Q: What does r²SCAN give for a hafnium monovacancy (VHf) in ordered Hf0.5Zr0.5O2 (Pc) (ferroelectric orthorhombic phase with alternating (001) planes of Hf and Zr, q = -2) (remark: such values missed their lab check, which had only other elements; the frozen core may make Hf's shifts 10 to 20% too large)?
A: The initial-state Hf 4f core-level binding-energy shift relative to the perfect crystal, averaged over 2 atoms 3.5 Å from the defect center is -0.56 eV and the initial-state Hf 4f BE shift vs. pristine bulk (one atom, 3.9 Å from defect center) is -0.15 eV.

Task: estimate the r²SCAN-D4/SMD//B3LYP-D4 result for the aqueous cleavage of the Si-C bond of Si(CH3)2(OH)-CH3 (a cluster model of a low-k organosilicate) by acid hydrolysis with H3O⁺ (3 further explicit waters, etchant at 1 mol/L, dissociative path) (remark: this method missed its lab check; no saddle was found, so a constrained structure stands in for it; probably too high, as the hydronium must stay beside the bond).
Answer: third transition-state free energy at 25 °C for silicon–oxygen bond formation with hydrogen transfer, referenced to infinitely separated reactants 115.6 kJ mol⁻¹

Task: estimate the RPBE on rescaled r²SCAN geometries result for the pair of off-center substitutional F atoms on Al sites in Al (Fm-3m) (108-site supercell, 2.56 Å apart, on lattice sites 2.82 Å apart, sharing no host neighbours, one F beside 2 Al, one F beside 3 Al) (remark: the same calculation in r2SCAN missed its lab check on indium's pairs in Cu and Ag; takes r2SCAN's k-mesh correction, which is too large for this functional; may include binding to the vacancy beside F; the interaction reaches far, so further shells and periodic images may matter).
Answer: binding energy (positive for attraction) 0.777 eV

Task: estimate the r²SCAN result for La on Hf's site in a stack of amorphous HfO2 and amorphous SiO2 between TiN(001) electrodes with 1.7 more O per nm² (11.2 Å from the electrode's outer plane at interface 2 (with the amorphous SiO2) and 0.3 Å from the boundary between the oxides, in the amorphous HfO2, at a site bonded to 6 O, 8.6×10¹³ per cm²) (remark: one site in one model; includes a wider rearrangement of the stack; not checked against measurements).
Answer: ΔEf at the electrode Fermi energy (reference states: dhcp-La, hcp-Hf) -1.60 eV

Q: What does r²SCAN on r²SCAN+rVV10 geometries give for a Cl atom (in Cl4Ta; bonded to Ta, and to Hf of the surface; Cl-Ta 2.44 Å, Cl-surface Hf 2.81 Å) of the adsorbed product of the step O-H* + TaCl5 → O-TaCl4* + HCl on surface-hydroxylated m-HfO2(-111) (2.3 OH_t and 2.3 OH_br per nm²) (adsorbate coverage of 0.76 per nm²) (remark: the product may have lower forms)?
A: The initial-state Bader charge of Cl (no core hole) is -0.62 e, the Cl Bader charge (core-hole state, incl. hole charge) is 0.04 e and the number of electrons gained by the adsorbate on core-hole formation from Bader analysis, which overestimates the charge transfer is 0.23.

Q: What does ωB97M-V//ωB97X-D3(BJ) give for cleavage of the SnH–Br bond in gas-phase SnHBr (remark: not checked against measurements)?
A: The dissociation energy at 0 K is 3.22 eV.

Task: estimate the rev-vdW-DF2 result for the TiI3 adsorbate on the Si termination of TiSi(210) (axis convention b < c < a) (remark: this method missed its lab check).
Answer: energy of adsorption (negative = exothermic) -3.79 eV and reaction energy of formation from solid titanium, gaseous HI and gaseous H2 -6.18 eV

Q: What does ωB97M-V//ωB97X-D3(BJ) give for gaseous Si(nBu)Cl2 (name: butyldichlorosilicon)?
A: The Si 3p component of the MO emptied upon vertical ionization is 42 %, the Cl 3p component of the MO emptied upon vertical ionization is 22 %, the Si 3s component of the MO emptied upon vertical ionization is 18 %, the C 2p component of the MO emptied upon vertical ionization is 9 %, the H 1s component of the MO emptied upon vertical ionization is 4 % and the fraction of the vertically ionized orbital outside the occupied free-atom shells is 5 %.

Q: What does harmonic transition-state theory on r²SCAN+rVV10//rev-vdW-DF2 give for CH2CHC* → CHCHC* + H* on the Si-terminated C54-TiSi2(111) surface (remark: the same calculation in rev-vdW-DF2 missed its lab check on barriers)?
A: The log10(kf/s⁻¹) at 200 °C is 4.7, the log10(kf/s⁻¹) at 300 °C is 6.2, the log10(kf/s⁻¹) at 400 °C is 7.2 and the 300 °C reverse rate constant per site at unit coverages, log10(k/s⁻¹) is 5.2.

Q: What does HSE06+rVV10 on r²SCAN+rVV10 geometries give for single Sb atom on suspended h-BN monolayer with a tetravacancy centred on one N whose 6 edge atoms are each terminated by one H (as adsorbed, periodic sheet model with 74 atoms)?
A: The E_HOMO − E_vac (atom side) is -6.22 eV and the E_LUMO vs. vacuum level on the side with the atom is -3.37 eV.

Q: What does transition-state theory on optB88-vdW//r²SCAN+rVV10 (no better than guessing on published processes) give for the initial uptake of (cyclopentadienyl)indium with no inhibitor on clean (110) surface of molybdenum in comparison with amorphous Al2O3 bearing 7.2 OH per square nanometer (precursor partial pressure 10 Pa) (remark: r2SCAN+rVV10 missed its lab check on sticking probabilities; first steps on ideal surfaces, not a film's selectivity; one patch of a glass that a learned potential made; the slab has a lower form; this approach missed its lab check on selectivity; uptake on Mo(110) may be too high)?
A: The lg of the substrate-to-substrate uptake rate ratio, Mo(110) divided by Al2O3, T = 150 °C is 0.3, the lg of the substrate-to-substrate uptake rate ratio, Mo(110) divided by Al2O3, T = 250 °C is 0.8 and the lg of the substrate-to-substrate uptake rate ratio, Mo(110) divided by Al2O3, T = 350 °C is 1.2.

Task: estimate the B3LYP-D4/C-PCM result for the second transition state in the aqueous oxidation of the Si-Ge bond of SiH2(OH)-Ge(GeH3)3 (a cluster model of SiGe) by H2O2 (3 further explicit waters, etchant at 1 mol/L, multistep oxidation; at this point: 2 H transfers).
Answer: length of the Si–Ge bond to the leaving group 2.444 Å and imaginary frequency (absolute value) 525 1/cm

Q: What does r²SCAN give for a substrate-free layer, 4.97 nm thick, parallel to the (111) plane of Ni1 Si2 (Fm-3m) (48 atomic planes, both surfaces ending in Si 0.78 Å above the adjacent Ni plane as cut)?
A: The geometry-optimised interlayer separation (layers 1 and 2 from the top) is 0.707 Å, the geometry-optimised interlayer separation (layers 2 and 3 from the top) is 0.694 Å and the geometry-optimised interlayer separation (layers 3 and 4 from the top) is 1.590 Å.

Q: What does r²SCAN + T-matrix and Boltzmann transport give for carbon at the silicon position (CSi) in zinc-blende Ge0.5Si0.5 (ordered structure, neutral charge state, defect concentration 1×10²⁰ cm⁻³) (remark: this method missed its lab check; the real, disordered material conducts heat much less well)?
A: The κph at 300 K for a 20 nm phonon-boundary scattering length is 8.61 W/m-K, the κph at 300 K for a 100 nm phonon-boundary scattering length is 20.4 W/m-K and the κph at 300 K for a 1000 nm phonon-boundary scattering length is 47.6 W/m-K.

Q: What does BEEF-vdW on rescaled rev-vdW-DF2 geometries give for P substituting for one Si atom at a depth of 2.5 Å in Si-terminated tetragonal WSi2(112) (remark: the same calculation in rev-vdW-DF2 missed its lab check on pure metals)?
A: The P-on-Si defect formation energy E_f (chemical potentials: gas-phase PH3 − 3/2 H2 for P, elemental solid for Si) is -0.10 eV and the segregation energy ΔE_seg referenced to a like site 4.4 Å beneath the surface (negative values favour this site) is -0.02 eV.

Task: estimate the PBEsol on HSE06 geometries result for a zirconium monovacancy (VZr) in m-ZrO2 (charge -1, spin 1/2, about C1 symmetry, nucleus: Zr with 7 O at 2.06 to 2.28 Å, 5.8 Å from the atom with the most spin) (remark: the state is in doubt; the isotropic part lacks core polarization).
Answer: anisotropic component (A∥ − A_iso)/2 of the ⁹¹Zr hyperfine tensor -0.16 MHz

Task: estimate the PBEsol + Landauer transport result for silver substituted on the Cu sublattice at the symmetric (101)[010] tilt grain boundary in θ-CuAl2 (solute concentration per unit boundary area: 1.08 nm⁻²) (remark: the same calculation in r2SCAN missed its lab check on pure metals' clean boundaries; a lower structure of the clean boundary exists; may not be converged).
Answer: change in specific resistance relative to the clean grain boundary -0.012 fΩ m², specific resistance 0.625 fΩ m², mean probability of electron backscattering at the interface 38.7 % and Landauer conductance per unit area 0.6195 ×10¹⁵ S/m²

Task: estimate the rev-vdW-DF2 result for the band of the rock of NH2 bonded to Ga (mixed with the rock of NH3 bonded to Ga; wag of NH2 bonded to Ga; the highest in wavenumber of 3 such; one mode per cell) on (0001) surface of GaN with three quarters of the outermost gallium atoms bonded to NH2 and the remainder to NH3 (1.0 nm² per periodic cell) (remark: not checked against measurements; the slab has an unscreened polarization field).
Answer: infrared band strength per cell for out-of-plane polarisation 16 km/mol

Task: estimate the DD-PBE0 result for the F dopant at the O site of amorphous Ga-Zn-O with cation ratio Ga:Zn = 1:1 (first shell of the O site before the defect is introduced: Ga at 1.79 Å, Zn at 1.90 and 1.95 Å) (remark: a learned potential made the glass; not checked against measurements; one site in one model).
Answer: O vacancy filling energy relative to ½F2 (q = 0 empty, q = +1 filled, EF at the CBM, negative if exothermic) -3.42 eV and O vacancy filling energy relative to ½F2 (q = +2 empty, q = +1 filled, EF at the CBM, negative if exothermic) -6.25 eV

Q: What does LAK on r²SCAN geometries give for an O atom (bonded to 2 In and 1 Ga; 2.97 Å from the defect) at an O vacancy holding one H (charge +1; as H on metal; the missing O was bonded to 2 In and 1 Ga; nearest metals Ga at 1.9 Å, In at 2.1 Å, In at 2.5 Å, Ga at 3.3 Å and In at 3.7 Å) in a-InGaZnO4 (low density, 4.75 g/cc) (remark: such values missed their lab check; a learned potential made the glass)?
A: The ¹⁷O quadrupole coupling C_Q (eQV_zz/h) is 4.34 MHz.

Q: What does r²SCAN+rVV10 give for Sc-doped m-HfO2 (space group P21/c), 6.25 cat.% Sc, with 1.56% compensating and 1.56% uncompensated vacancies on the O sites (stress-free, Hf30Sc2O62 SQS supercell, one configuration) (remark: not checked against measurements)?
A: The energy relative to the polar orthorhombic Pca2_1 phase is -38.8 meV per formula unit.

Task: estimate the RPBE on r²SCAN+rVV10 geometries result for Bi single atom + V_Se(top) in free-standing 1H-MoSe2 monolayer (remark: the same calculation in r2SCAN+rVV10 missed its lab check; the saddle is unconfirmed).
Answer: ETS − E_free atom for penetration through the sheet 4.44 eV and energy of the penetration transition state referenced to the adatom on the pristine sheet 4.40 eV

Task: estimate the PBEsol on HSE06 geometries result for carbon at the oxygen position (CO) in O1 Zn1 (charge -1, spin 1/2, about C1 symmetry, nucleus: Zn with 1 C at 1.95 Å and 3 O at 1.98 to 2.04 Å, 1.95 Å from the atom with the most spin).
Answer: ⁶⁷Zn quadrupolar coupling constant CQ -16.9 MHz and integrated spin magnetization in the atom's Voronoi volume 0.045 electrons

Task: estimate the B3LYP-D4/C-PCM result for the first transition state in the aqueous cleavage of the Si-N bond of Si(OH)3-NHSi(OH)3 (a cluster model of silicon nitride) by HF with H3O⁺ (3 further explicit waters, etchant at 1 mol/L, its parts already together, associative path; at this point: Si-F forms and 2 H transfers).
Answer: length of the Si–N bond to the leaving group 1.889 Å, imaginary frequency (absolute value) 248 1/cm, d(Si–F) of the forming bond 2.235 Å and bond angle between the attacking and departing groups 175 deg